{"formula": "amorphous SiO2 surface at a coverage of 4.1 OH per nm²", "case": "Sb atom (in C2H5OSb; bonded to O, and to 2 O of the surface) of the adsorbed product of the step O-H* + O-Sb(OEt)2* → (O)2Sb(OEt)* + EtOH (earlier: Sb(OEt)3 binds at O-H and loses OEt as EtOH), coverage = 0.69/nm2", "xc": "r²SCAN+rVV10", "remark": "one small patch, and a learned potential made the glass; the surface is metastable, as it has a lower form; the product may have lower forms", "bond length Sb-O [Å]": 1.93, "shortest bond length Sb-O (to the surface) [Å]": 1.97, "longest bond length Sb-O (to the surface) [Å]": 2.00, "height above the adsorbate-free surface's top heavy atom [Å]": 0.4}